DFT results

Al4Co5Mo2Ni [I4/mmm]; r2SCAN meta-GGA; formation energy -0.3 eV/atom
Li6Ag2B [Fm-3m], on the lattice of Pd6Ag2B; HSE06 hybrid DFT; density of states within about 0.2 eV of the Fermi level 0.352 states/eV per atom
TaW4Nb [P-3m1]; HSE06 hybrid DFT (remark: without LO-TO splitting); highest zone-center phonon frequency 270 cm-1
HgP2 [C2/m]; rev-vdW-DF2; volume 22 Å³/atom